First-principles data

Calculations on Al(C2H5)I2 adsorbed on Al/Cu-terminated η2-CuAl(001) (axes b < c < a) with detailed balance with unit sticking on RPBE//rev-vdW-DF2 (remark: the same calculation in rev-vdW-DF2 missed its lab check on binding energies) yield a log10 k$_{des}$(200 °C) in s⁻¹ of 5.0, a log10 k$_{des}$(300 °C) in s⁻¹ of 7.2 and a log10 k$_{des}$(400 °C) in s⁻¹ of 8.7.
Calculations on CH$_{3}$CH(CH$_{3}$)NH$_{2}$ on Al/Cu-terminated θ-CuAl$_{2}$(101) with detailed balance with unit sticking on rev-vdW-DF2 (remark: this method missed its lab check on binding energies) yield a log10 k$_{des}$(200 °C) in s⁻¹ of 5.3, a log10 k$_{des}$(300 °C) in s⁻¹ of 7.3 and a log10 k$_{des}$(400 °C) in s⁻¹ of 8.6.
Calculations on CH$_{3}$CHCHC(CH$_{3}$)O(ads) on Ni$_{2}$Al$_{3}$(10$\bar{1}$1) with Al termination with detailed balance with unit sticking on rev-vdW-DF2 (remark: this method missed its lab check on binding energies) yield a log10 k$_{des}$(200 °C) in s⁻¹ of -14.3, a log10 k$_{des}$(300 °C) in s⁻¹ of -8.5 and a log10 k$_{des}$(400 °C) in s⁻¹ of -4.5.
Calculations on AlH2(acac) adsorbed on Al-terminated NiAl(100) (acac: acetylacetonate) with detailed balance with unit sticking on rev-vdW-DF2 (remark: this method missed its lab check on binding energies; a bond is so stretched that an adsorbate may be little more than its pieces) yield a log10 k$_{des}$(200 °C) in s⁻¹ of -19.0, a log10 k$_{des}$(300 °C) in s⁻¹ of -12.2 and a log10 k$_{des}$(400 °C) in s⁻¹ of -7.5.
With detailed balance with unit sticking on optB88-vdW//rev-vdW-DF2, we obtain for ZrCl3 adsorbed on Al-terminated D023-ZrAl3(110) (remark: the same calculation in rev-vdW-DF2 missed its lab check on binding energies) a log10 k$_{des}$(200 °C) in s⁻¹ of -12.4, a log10 k$_{des}$(300 °C) in s⁻¹ of -7.2 and a log10 k$_{des}$(400 °C) in s⁻¹ of -3.6.
Calculations on Hf(CH3O)(MeCp)2(CH3) adsorbed on Si-terminated HfSi(210) (axes b < c < a) with detailed balance with unit sticking on optB88-vdW//rev-vdW-DF2 (remark: the same calculation in rev-vdW-DF2 missed its lab check on binding energies) yield a log10 k$_{des}$(200 °C) in s⁻¹ of 0.4, a log10 k$_{des}$(300 °C) in s⁻¹ of 4.1 and a log10 k$_{des}$(400 °C) in s⁻¹ of 6.6.
Calculations on rhodium hexafluoroacetylacetonate Rh(hfac)(CO)$_{2}$ adsorbate on the Rh(100) surface (hfac: hexafluoroacetylacetonate) with detailed balance with unit sticking on RPBE//rev-vdW-DF2 (remark: the same calculation in rev-vdW-DF2 missed its lab check on binding energies) yield a log10 k$_{des}$(200 °C) in s⁻¹ of 4.9, a log10 k$_{des}$(300 °C) in s⁻¹ of 7.4 and a log10 k$_{des}$(400 °C) in s⁻¹ of 9.2.